hydroxylated α-cristobalite SiO$_2$(101) (single silanols, 4.9 OH/nm²), band of the Si-O stretch of OH bonded to Si (mixed with the bend of OH bonded to Si; motion of the slab's own bonds; the higher in wavenumber of 2 such; one mode per cell) at the reacting site before the step O-H* + Ir(MeCp)(chd) → O-Ir(chd)* + MeCpH (chd = 1,3-cyclohexadiene), 1.6 nm² cell by r2SCAN+rVV10 -> mean length of the stretching bonds 1.629 Å, Cartesian force constant between the bond's two atoms (along the bond) 26.5 eV/Å², share of the named motion in the band 45 %